Simulation summary

- La substituted at the Ru position in non-crystalline Ru70Ta30, averaged over sites: r2SCAN meta-GGA (remark: this method missed its lab check; a learned potential made the glass; some hops differ from the host atom's; only 1 site gave a value; sites were chosen for an easy hop of the host's atom) difference in vacancy-mediated diffusion activation energy from Ru self-diffusion, taken as barrier difference less vacancy binding energy -2.95 eV
- B substituted at the Ru position in non-crystalline Ru70Ta30, averaged over sites: RPBE on r²SCAN geometries (remark: the same calculation in r2SCAN missed its lab check; a learned potential made the glass; some hops differ from the host atom's; sites were chosen for an easy hop of the host's atom) difference in vacancy-mediated diffusion activation energy from Ru self-diffusion, taken as barrier difference less vacancy binding energy -0.31 eV